compound & symmetry & system & method & volume [Å³ per atom] \\
\hline
CuAuLi$_{8}$ & #88 & +0.5% biaxial strain in the (001) plane & GGA-PBEsol & 16 \\